Relaxed structures from a DFT study of Au on Ga's site at the Ga core of the perfect 60° dislocation in GaAs (F-43m)

They can include metastable forms and reference structures, such as a clean host or a free molecule. Learned potentials proposed many of the starting structures, and made any amorphous part.

The defect in the dipole's cell (As288AuGa287), relaxed in r2SCAN:
576
Lattice="18.9511 -19.7375 -0.8986 22.6495 19.7375 0.508 0 0 16.0337" pbc="T T T"
As 24.856 -0.434 -0.225
Ga 27.11 0.436 -0.212
As 23.019 -3.711 0.007
Ga 18.343 -2.876 -0.003
Ga 25.323 -2.872 0.016
Ga 23.181 -6.173 0.139
As 16.105 -3.746 0.085
As 20.638 -16.861 0.214
Ga 23.022 -16.027 0.209
As 23.186 -13.562 0.237
As 25.601 -10.285 0.23
Ga 20.93 -9.449 0.222
As 20.875 -6.991 0.161
As 27.944 -6.945 0.203
Ga 16.274 -6.184 0.224
As 30.29 -3.493 0.184
Ga 16.141 -16.009 0.278
As 16.279 -13.56 0.332
Ga 25.552 -12.774 0.251
Ga 18.586 -12.73 0.269
As 18.625 -10.277 0.268
Ga 27.948 -9.458 0.268
Ga 30.281 -6.031 0.266
Ga 14.078 -9.458 0.389
As 14.016 -7.04 0.393
Ga 11.642 -3.012 0.42
As 11.135 -0.638 0.384
As 11.795 -10.258 0.515
Ga 32.773 -2.838 0.489
Ga 9.471 -6.363 0.625
As 7.158 -7.043 0.729
As 9.467 -3.981 0.748
As 33.4 -0.399 0.741
As 40.397 -0.437 0.672
Ga 35.939 0.531 0.727
Ga 5.16 -2.856 0.879
Au 30.841 0.62 0.922
As 36.461 2.929 0.853
Ga 32.118 4.049 0.988
Ga 34.459 7.079 0.963
As 5.699 -0.441 1.075
Ga 8.128 0.33 1.069
Ga 1.181 0.443 1.052
As 8.821 2.74 1.139
As 29.978 3.051 1.143
As 32.147 6.424 1.063
As 11.316 5.994 1.249
Ga 27.573 7.071 1.248
Ga 29.812 10.288 1.168
Ga 11.361 3.445 1.264
As 25.327 6.177 1.35
Ga 13.654 6.912 1.325
As 13.656 9.432 1.273
As 27.525 9.493 1.264
Ga 15.999 10.261 1.347
Ga 25.326 13.587 1.343
Ga 25.484 3.726 1.397
As 18.412 6.147 1.406
Ga 20.719 6.977 1.401
As 20.67 9.44 1.376
Ga 22.975 10.276 1.352
As 23.023 12.734 1.382
As 16.054 12.751 1.353
Ga 18.412 13.549 1.398
As 25.493 16.039 1.423
As 14.451 -0.542 1.544
As 16.262 2.832 1.46
As 23.24 2.854 1.502
Ga 18.566 3.681 1.49
As 18.599 16.018 1.462
Ga 20.977 16.86 1.47
As 21.388 -0.439 1.749
As 28.57 -0.32 1.719
Ga 16.684 0.384 1.665
Ga 23.654 0.412 1.735
As 19.527 -3.713 2.023
Ga 21.804 -2.88 1.983
As 26.597 -3.676 2.056
Ga 14.935 -2.926 2.072
Ga 28.912 -2.738 2.097
Ga 19.537 -16.019 2.227
Ga 22.039 -12.735 2.243
As 22.09 -10.271 2.229
Ga 24.42 -9.46 2.224
As 17.425 -7.005 2.228
As 24.384 -6.987 2.158
Ga 19.704 -6.166 2.158
Ga 26.708 -6.148 2.182
As 17.195 -16.879 2.268
As 19.708 -13.562 2.266
As 29.115 -10.331 2.292
Ga 17.489 -9.449 2.279
As 31.465 -6.909 2.304
Ga 15.189 -12.709 2.353
As 15.203 -10.277 2.379
Ga 12.869 -6.255 2.416
As 12.749 -3.843 2.403
Ga 10.638 -9.51 2.545
Ga 33.838 -6.141 2.454
As 33.977 -3.651 2.502
As 10.612 -7.112 2.602
Ga 36.411 -2.873 2.564
As 36.922 -0.433 2.707
Ga 39.33 0.429 2.685
Ga 6.069 -6.204 2.758
Ga 8.454 -3.092 2.794
Ga 32.676 0.849 2.763
As 6.151 -3.773 2.858
Ga 35.471 3.831 2.889
As 2.254 -0.417 3.049
As 33.152 3.192 2.986
As 35.543 6.247 2.953
As 9.043 -0.725 3.096
Ga 4.638 0.436 3.077
As 5.2 2.861 3.109
Ga 7.652 3.616 3.138
Ga 28.817 3.837 3.136
Ga 30.988 7.129 3.095
As 7.758 6.106 3.162
As 28.736 6.266 3.217
Ga 10.139 6.88 3.233
As 30.963 9.529 3.153
As 12.672 2.702 3.307
As 24.116 9.45 3.347
Ga 12.485 10.302 3.256
Ga 26.394 10.306 3.281
As 26.421 12.742 3.331
Ga 13.149 0.233 3.427
As 26.636 2.893 3.404
Ga 14.996 3.63 3.421
As 14.883 6.115 3.353
As 21.892 6.155 3.409
Ga 17.211 6.959 3.396
Ga 24.173 6.997 3.356
As 17.179 9.438 3.36
Ga 19.508 10.258 3.38
As 19.564 12.726 3.399
Ga 21.894 13.56 3.396
Ga 24.42 16.886 3.443
As 19.782 2.855 3.517
Ga 22.06 3.697 3.485
As 22.082 16.02 3.462
Ga 27.205 0.483 3.611
As 17.911 -0.445 3.716
As 24.934 -0.42 3.745
Ga 20.175 0.407 3.708
As 23.026 -3.704 4.017
Ga 18.342 -2.878 4.004
Ga 25.332 -2.865 4.01
Ga 23.186 -6.168 4.146
As 16.104 -3.749 4.094
As 20.64 -16.861 4.222
Ga 23.023 -16.026 4.217
As 23.188 -13.56 4.246
As 25.605 -10.281 4.238
Ga 20.93 -9.449 4.232
As 20.878 -6.988 4.17
As 27.952 -6.934 4.21
Ga 16.27 -6.188 4.233
As 30.308 -3.462 4.174
Ga 16.122 -16.025 4.284
As 16.275 -13.572 4.341
Ga 25.554 -12.771 4.26
Ga 18.582 -12.735 4.278
As 18.625 -10.28 4.278
Ga 27.951 -9.449 4.277
Ga 30.29 -6.007 4.275
Ga 14.07 -9.467 4.4
As 14.012 -7.047 4.402
Ga 11.641 -3.012 4.429
As 11.135 -0.638 4.392
As 11.785 -10.271 4.527
Ga 32.807 -2.756 4.486
Ga 9.47 -6.363 4.634
As 7.157 -7.043 4.738
As 40.404 -0.438 4.676
As 33.396 -0.303 4.746
Ga 35.86 0.469 4.712
As 9.466 -3.981 4.757
Ga 5.159 -2.857 4.888
As 36.453 2.879 4.86
Ga 34.443 7.063 4.983
As 5.696 -0.44 5.084
Ga 8.127 0.33 5.078
Ga 1.183 0.443 5.058
As 8.821 2.74 5.147
Ga 32.123 3.998 5.066
As 32.131 6.383 5.08
As 29.908 3.109 5.173
Ga 27.577 7.061 5.231
Ga 29.811 10.288 5.178
Ga 11.361 3.445 5.273
As 11.317 5.995 5.258
Ga 13.655 6.913 5.334
As 13.656 9.434 5.282
As 27.526 9.485 5.263
Ga 25.475 3.725 5.399
As 18.412 6.148 5.414
As 25.328 6.175 5.353
Ga 20.72 6.976 5.409
As 20.67 9.44 5.384
Ga 16 10.262 5.356
Ga 22.975 10.275 5.359
As 23.022 12.734 5.39
As 16.056 12.752 5.362
Ga 18.413 13.554 5.404
Ga 25.326 13.586 5.352
As 25.491 16.039 5.432
As 16.263 2.831 5.468
As 23.234 2.853 5.502
Ga 18.568 3.681 5.495
As 18.597 16.023 5.463
Ga 20.976 16.86 5.474
As 14.45 -0.542 5.552
As 21.404 -0.439 5.74
Ga 16.683 0.383 5.672
Ga 23.675 0.414 5.699
As 28.297 -0.37 5.763
As 19.526 -3.713 6.03
Ga 21.804 -2.881 5.988
As 26.611 -3.661 6.063
Ga 14.934 -2.926 6.08
Ga 28.956 -2.776 6.122
Ga 30.257 0.916 6.125
Ga 19.534 -16.02 6.234
As 22.094 -10.268 6.238
Ga 24.424 -9.455 6.231
As 17.424 -7.008 6.236
As 24.391 -6.979 6.167
Ga 19.703 -6.167 6.166
Ga 26.717 -6.139 6.19
As 17.194 -16.881 6.273
As 19.709 -13.562 6.274
Ga 22.04 -12.733 6.25
As 29.117 -10.327 6.3
Ga 17.486 -9.453 6.287
As 31.47 -6.898 6.311
Ga 15.183 -12.718 6.361
As 15.201 -10.285 6.388
Ga 12.869 -6.256 6.424
As 12.749 -3.844 6.411
Ga 33.841 -6.121 6.456
As 33.988 -3.628 6.497
Ga 10.636 -9.509 6.555
As 10.611 -7.112 6.611
Ga 36.423 -2.864 6.573
As 36.933 -0.429 6.692
Ga 39.326 0.426 6.683
Ga 6.067 -6.205 6.767
Ga 8.453 -3.092 6.803
As 6.149 -3.773 6.867
Ga 32.546 0.753 6.852
Ga 35.466 3.805 6.889
As 33.179 3.098 7.013
As 35.541 6.225 6.961
As 9.043 -0.726 7.104
As 2.251 -0.416 7.059
Ga 4.636 0.437 7.086
As 5.2 2.862 7.117
Ga 7.652 3.617 7.146
Ga 30.992 7.129 7.109
Ga 28.762 3.915 7.181
As 7.759 6.108 7.17
As 28.717 6.32 7.237
Ga 10.14 6.883 7.241
As 30.962 9.529 7.162
As 12.674 2.702 7.316
Ga 12.487 10.309 7.265
Ga 26.397 10.296 7.286
As 26.421 12.736 7.338
Ga 13.149 0.232 7.436
As 26.607 2.906 7.426
Ga 14.998 3.63 7.43
As 14.884 6.116 7.361
As 21.894 6.153 7.416
Ga 17.212 6.96 7.405
Ga 24.174 6.997 7.362
As 17.18 9.439 7.369
As 24.115 9.449 7.355
Ga 19.508 10.261 7.388
As 19.563 12.73 7.407
Ga 21.893 13.561 7.404
As 19.782 2.854 7.523
Ga 22.06 3.695 7.493
As 22.079 16.022 7.47
Ga 24.417 16.888 7.45
As 17.917 -0.445 7.72
Ga 20.184 0.407 7.705
Ga 27.053 0.487 7.708
As 24.833 -0.439 7.774
As 23.021 -3.711 8.024
Ga 18.342 -2.879 8.012
Ga 25.328 -2.875 8.021
As 16.104 -3.75 8.102
As 20.639 -16.861 8.229
Ga 23.022 -16.026 8.225
As 25.607 -10.279 8.246
Ga 20.929 -9.451 8.239
As 20.876 -6.991 8.178
As 27.957 -6.928 8.219
Ga 16.269 -6.189 8.24
Ga 23.183 -6.173 8.155
As 30.334 -3.447 8.201
Ga 16.123 -16.029 8.292
As 16.276 -13.576 8.349
As 23.189 -13.56 8.254
Ga 25.554 -12.769 8.268
Ga 18.581 -12.736 8.286
As 18.624 -10.282 8.285
Ga 27.954 -9.447 8.285
Ga 30.298 -6.003 8.286
Ga 14.069 -9.471 8.407
As 14.012 -7.05 8.41
Ga 11.641 -3.012 8.437
As 11.135 -0.637 8.402
As 11.785 -10.278 8.534
Ga 32.86 -2.748 8.509
Ga 9.469 -6.363 8.642
As 7.157 -7.044 8.747
As 40.393 -0.434 8.685
Ga 35.902 0.449 8.722
As 9.466 -3.981 8.765
As 33.508 -0.329 8.772
Ga 5.157 -2.855 8.896
As 36.463 2.871 8.865
Ga 32.133 3.981 9.045
Ga 34.442 7.055 8.986
As 5.695 -0.439 9.092
Ga 8.127 0.331 9.086
Ga 1.175 0.443 9.068
As 32.131 6.369 9.087
As 8.821 2.741 9.155
As 29.896 3.13 9.176
Ga 29.81 10.287 9.188
Ga 11.362 3.446 9.281
As 11.317 5.996 9.266
Ga 13.656 6.914 9.341
Ga 27.566 7.071 9.266
As 13.658 9.436 9.289
As 27.522 9.493 9.281
Ga 25.46 3.735 9.429
As 18.414 6.146 9.421
As 25.319 6.181 9.369
Ga 20.721 6.976 9.417
As 20.67 9.44 9.392
Ga 16 10.269 9.362
Ga 22.975 10.275 9.368
As 23.021 12.735 9.399
As 16.054 12.762 9.367
Ga 18.413 13.558 9.414
Ga 25.324 13.587 9.357
As 25.489 16.04 9.439
As 16.265 2.831 9.476
As 23.224 2.855 9.519
Ga 18.571 3.68 9.505
As 18.598 16.026 9.475
Ga 20.975 16.864 9.485
As 14.454 -0.542 9.559
Ga 16.689 0.383 9.678
Ga 23.631 0.415 9.739
As 21.374 -0.444 9.76
As 28.274 -0.364 9.775
As 19.524 -3.716 10.038
Ga 21.801 -2.884 9.998
As 26.604 -3.663 10.074
Ga 14.934 -2.927 10.088
Ga 28.944 -2.774 10.126
Ga 30.256 0.912 10.054
Ga 19.537 -16.02 10.243
As 22.093 -10.269 10.245
Ga 24.424 -9.456 10.24
As 17.422 -7.01 10.244
As 24.389 -6.981 10.175
Ga 19.701 -6.17 10.174
Ga 26.716 -6.143 10.198
As 17.2 -16.882 10.281
As 19.71 -13.562 10.282
Ga 22.041 -12.733 10.258
As 29.117 -10.327 10.308
Ga 17.484 -9.455 10.294
As 31.472 -6.9 10.321
Ga 15.181 -12.721 10.366
As 15.199 -10.288 10.395
Ga 12.868 -6.256 10.431
As 12.749 -3.844 10.419
Ga 33.844 -6.128 10.471
As 33.996 -3.638 10.527
Ga 10.636 -9.511 10.56
As 10.611 -7.114 10.618
Ga 36.428 -2.864 10.592
As 36.941 -0.43 10.725
Ga 39.329 0.426 10.707
Ga 6.067 -6.201 10.773
Ga 8.454 -3.091 10.811
Ga 32.541 0.737 10.794
As 6.149 -3.77 10.874
Ga 35.46 3.799 10.884
As 33.174 3.085 11.008
As 35.54 6.22 10.966
As 9.044 -0.725 11.112
As 2.247 -0.415 11.068
Ga 4.633 0.437 11.095
As 5.199 2.862 11.125
Ga 30.993 7.122 11.115
Ga 7.651 3.617 11.154
Ga 28.772 3.891 11.222
As 7.759 6.108 11.178
Ga 10.14 6.882 11.249
As 30.963 9.524 11.169
As 12.674 2.702 11.323
As 28.722 6.304 11.255
Ga 12.487 10.307 11.272
Ga 26.391 10.309 11.297
As 26.419 12.745 11.347
Ga 13.152 0.233 11.443
As 26.605 2.909 11.446
Ga 14.998 3.63 11.437
As 14.885 6.115 11.368
As 21.89 6.155 11.429
Ga 17.213 6.96 11.411
Ga 24.17 6.998 11.382
As 17.18 9.439 11.374
As 24.114 9.45 11.366
Ga 19.508 10.261 11.397
As 19.563 12.731 11.416
Ga 21.893 13.563 11.413
As 19.782 2.854 11.538
Ga 22.059 3.697 11.514
As 22.077 16.024 11.481
Ga 24.416 16.887 11.46
As 17.91 -0.446 11.734
Ga 20.174 0.407 11.728
Ga 27.051 0.494 11.735
As 24.831 -0.438 11.788
As 23.018 -3.712 12.033
Ga 18.341 -2.879 12.021
Ga 25.324 -2.874 12.035
As 16.103 -3.75 12.11
As 20.639 -16.861 12.24
Ga 23.022 -16.027 12.234
Ga 20.929 -9.451 12.247
As 20.875 -6.992 12.186
As 27.952 -6.933 12.228
Ga 16.269 -6.189 12.248
Ga 23.182 -6.174 12.163
As 30.319 -3.459 12.206
Ga 16.127 -16.027 12.296
As 23.188 -13.561 12.262
Ga 25.553 -12.771 12.276
Ga 18.582 -12.736 12.292
As 18.625 -10.281 12.293
As 25.605 -10.281 12.254
Ga 27.952 -9.451 12.293
Ga 30.292 -6.013 12.293
As 16.277 -13.574 12.355
Ga 14.068 -9.47 12.413
As 14.011 -7.049 12.417
Ga 11.642 -3.011 12.444
As 11.137 -0.636 12.408
As 11.784 -10.277 12.54
Ga 32.828 -2.765 12.523
Ga 9.471 -6.361 12.649
As 40.396 -0.436 12.703
Ga 35.866 0.46 12.733
As 7.157 -7.039 12.752
As 9.467 -3.98 12.772
As 33.436 -0.324 12.769
Ga 5.158 -2.855 12.904
As 36.464 2.875 12.866
Ga 32.136 3.97 13.039
Ga 34.439 7.056 12.988
As 5.696 -0.44 13.1
Ga 8.127 0.331 13.093
Ga 1.178 0.443 13.082
As 32.13 6.362 13.094
As 8.821 2.741 13.163
As 29.915 3.093 13.212
Ga 29.81 10.293 13.191
Ga 11.362 3.444 13.289
As 11.317 5.994 13.273
Ga 13.655 6.911 13.348
Ga 27.563 7.082 13.268
As 13.658 9.431 13.296
As 27.521 9.501 13.284
As 18.412 6.148 13.431
As 25.323 6.176 13.382
Ga 20.719 6.977 13.429
As 20.67 9.441 13.401
Ga 16.001 10.26 13.371
Ga 22.974 10.277 13.377
As 23.021 12.736 13.407
As 16.057 12.75 13.376
Ga 18.414 13.555 13.426
Ga 25.325 13.587 13.369
As 25.49 16.041 13.448
As 16.263 2.832 13.486
As 23.235 2.857 13.535
Ga 18.568 3.682 13.516
Ga 25.48 3.725 13.467
As 18.597 16.025 13.494
Ga 20.975 16.862 13.499
As 14.452 -0.541 13.569
Ga 16.685 0.384 13.691
As 21.384 -0.44 13.774
As 28.255 -0.376 13.787
Ga 23.647 0.417 13.762
As 19.525 -3.714 14.047
Ga 21.801 -2.882 14.009
As 26.599 -3.668 14.085
Ga 14.935 -2.925 14.097
Ga 28.939 -2.78 14.135
Ga 24.422 -9.459 14.248
As 24.386 -6.984 14.184
Ga 19.702 -6.167 14.182
Ga 26.712 -6.147 14.208
Ga 30.196 0.909 14.246
As 17.192 -16.878 14.292
Ga 19.535 -16.019 14.252
As 19.708 -13.562 14.29
Ga 22.04 -12.734 14.267
As 22.092 -10.27 14.254
As 29.115 -10.332 14.316
Ga 17.488 -9.45 14.301
As 17.423 -7.006 14.252
As 31.467 -6.912 14.328
Ga 15.19 -12.71 14.372
As 15.203 -10.279 14.403
Ga 12.87 -6.254 14.439
As 12.75 -3.842 14.427
Ga 33.84 -6.144 14.474
As 33.981 -3.655 14.53
Ga 10.639 -9.506 14.567
As 10.613 -7.11 14.626
Ga 36.411 -2.872 14.607
As 36.907 -0.428 14.733
Ga 39.321 0.431 14.717
Ga 6.068 -6.203 14.783
Ga 8.454 -3.092 14.819
Ga 32.603 0.791 14.818
As 6.151 -3.772 14.883
Ga 35.482 3.825 14.878
As 33.198 3.13 15.02
As 35.548 6.24 14.971
As 9.043 -0.725 15.12
As 2.253 -0.416 15.077
Ga 4.638 0.436 15.104
As 5.2 2.861 15.134
Ga 30.989 7.139 15.114
Ga 7.652 3.616 15.163
As 7.758 6.106 15.186
As 30.964 9.538 15.171
As 12.672 2.702 15.332
Ga 28.813 3.921 15.257
As 28.719 6.326 15.253
Ga 10.139 6.879 15.257
Ga 12.485 10.299 15.279
Ga 26.395 10.304 15.309
Ga 14.996 3.63 15.446
As 14.883 6.115 15.378
As 21.893 6.155 15.437
Ga 17.211 6.959 15.421
Ga 24.173 7.001 15.388
As 17.179 9.437 15.385
As 24.114 9.452 15.374
Ga 19.508 10.258 15.405
As 19.564 12.727 15.425
As 26.421 12.741 15.356
Ga 21.894 13.56 15.422
Ga 13.149 0.233 15.452
As 19.781 2.856 15.545
As 26.655 2.878 15.457
Ga 22.059 3.696 15.522
As 22.082 16.021 15.49
Ga 24.419 16.887 15.469
As 17.913 -0.443 15.743
Ga 20.177 0.409 15.738
